r2SCAN meta-GGA predicts that Au2Bi2Ge (space group #2) has a 5d-projected local density of states at the Fermi level per eV per gold atom of 0.093, a 4s-projected local density of states at the Fermi level per eV per germanium atom of 0.074, a 4p-projected local density of states at the Fermi level per eV per germanium atom of 0.35, a 6s-projected local density of states at the Fermi level per eV per bismuth atom of 0.027 and a 6p-projected local density of states at the Fermi level per eV per bismuth atom of 0.54.